DFT results

Crystal, Case, Theory, Quadrupole coupling constant of ⁶⁷Zn [MHz], Voronoi atomic spin population ρ [electrons]
zincite (ZnO), "nitrogen–nitrogen complex (N_{O}–N_{O}), charge -1, spin 1/2, about Cs symmetry, nucleus: Zn with 1 N at 1.94 Å and 3 O at 1.99 to 2.02 Å, 1.94 Å from the atom with the most spin, mean of 2 alike", r2SCAN on HSE06 geometries, -15.6, 0.023